Computed values

We ran DFT (r2SCAN) on the Mg-Pd-Cu-Au compound Mg4Pd2CuAu (#166) and found that its unscreened plasma energy of the conduction electrons is 7.84 eV, its lowest bare plasma energy over all polarisations is 7.78 eV, its energy of the lowest-lying plasmon is 14.19 eV, its negative of the ratio of the real to the imaginary part of the permittivity at 633 nm is 1.7, its αs (opaque sample) is 19 % and its visible transmittance T_vis at a film thickness of 10 nm is 37 %.
When C6H2N6O2 (#14) is calculated with r²SCAN+rVV10, the heat of formation is 0.0 eV/atom.